- rhombohedral TaV2MoO6 in #146, biaxial ε_∥ = +0.8%, (0001) plane: DFT (PBEsol) (remark: doubtful) density of states within about 0.2 eV of the Fermi level 0.402 states/eV per atom, spin polarisation near the Fermi level 72.25 %, energy relative to the unstrained cell 1.153 meV/atom, mean in-plane stress, positive in tension 2.135 GPa
- monoclinic Au2CuSn4 in #12: DFT (PBEsol) density of states within about 0.2 eV of the Fermi level 0.329 states/eV per atom